First-principles data

AuSr₂ in Pnnm, #58 was studied in HISS (remark: without LO-TO splitting), where its highest-frequency Γ mode without LO–TO splitting equals 127 cm-1. Within r2SCAN+D3(BJ)-ATM, SnSc₂As in R-3m, #166 is found to have a near-Fermi-level density of states (DOS, window half-width ≈ 0.2 eV) of 0.340 states/eV per atom and an average electron speed at the Fermi level of 5.412 10⁵ m/s. ZnZr₂N in R-3m, #166 was studied in PET-MAD-S 1.6 (machine-learned potential), where its bulk modulus B equals 112 GPa. Within LAK, ZnHgCd₂S₄ in R3m, #160 (remark: doubtful: it includes the strain energy of another functional's geometry) is found to have an enthalpy of formation of -0.7 eV atom⁻¹. Within DFT-LDA, Al₂Ti₆O in Fm-3m, #225 is found to have a polycrystalline longitudinal sound velocity of 7.212 km s⁻¹, a transverse elastic wave velocity in the polycrystal of 3.749 km s⁻¹ and an elastic Debye temperature θD of 514.8 K. Within DFT (PBEsol), RuCo₂Si₂ in I4/mmm, #139 (+2% (001) biaxial strain) is found to have a lowest zone-center optical phonon frequency (negative if imaginary) of -28.08 cm-1. Within DFT (PBEsol), InCu₅ in C2/m, #12 (-3% (001) biaxial strain) is found to have a lowest zone-center optical phonon frequency (negative if imaginary) of 66.21 cm-1. Within r2SCAN meta-GGA, Al₂ScSi in Cmcm, #63 is found to have an enthalpy of formation of -0.4 eV atom⁻¹. Within r2SCAN meta-GGA, PbB2HfS6 in R-3 is found to have an electron band mass of 0.44 m_0. Within optB88-vdW, MoSeTe in P6₃mc, #186 (remark: doubtful: it includes the strain energy of another functional's geometry) is found to have an enthalpy of formation of -0.3 eV atom⁻¹. Ga2Al2N3As in P3m1 (at 5 GPa) was studied in r2SCAN meta-GGA, where its near-Fermi-level density of states (DOS, window half-width ≈ 0.2 eV) equals 0.132 states/eV per atom. Al₃InN₂P₂ in P3m1, #156 was studied in HSE06 hybrid DFT, where its lowest zone-center optical phonon frequency (negative if imaginary) equals 78.60 cm-1. Within HSE06 hybrid DFT, SnPbAgNaCl₆ in R3, #146 is found to have an enthalpy of formation of -1.2 eV atom⁻¹. Within DD-PBE0, Zn₂HgTe₃ in P3m1, #156 is found to have a calculated bandgap energy of 0.8 eV. GaPSe4 in P-42c (at 1 GPa) was studied in rVV10, where its lowest zone-center optical phonon frequency (negative if imaginary) equals 45.19 cm-1. Al₃B₄N₇ in R3m, #160 (pressure: 5 GPa) was studied in PET-OMat-S (machine-learned potential), where its mean atomic volume equals 8 Å³ per atom.